HSE06 predicts that the point defect Al<sub>i</sub> in 2H-WS<sub>2</sub> (space group #194) (remark: a lower state may be missing; a charge may not be stable; this method missed its lab check) has a (3+/2+) charge transition level above the VBM of 0.02 eV and a (3+/2+) charge transition level below the CBM of 1.57 eV.